Calculated properties

α-cristobalite SiO2(101) slab bearing 4.9 single silanols (≡Si-OH) per square nanometer of surface, band of the O-H stretch of OH bonded to B and Hf (mixed with the O-H stretch of weakly hydrogen-bonded OH bonded to Si; one mode per cell) at the reacting site after the step B-O-H* + HfCl4 → B-O-HfCl3* + HCl (earlier: BCl3 binds at O-H and loses Cl as HCl, then H2O replaces the grafted group's Cl with OH, releasing HCl (twice)), 1.6 nm² cell | PBEsol (remark: not checked against measurements; the product may have lower forms; rough, from few k-points) | absolute IR intensity A per cell (E ∥ surface, both directions summed) 190 km/mol